Calculated properties

According to PBEsol, In replacing Cd (In<sub>Cd</sub>) in tetragonal CdTe (cadmium telluride) (#119) (under +0.75% of biaxial strain in the (001) plane, 1 in 16) has a substitutional energy of 0.76 eV.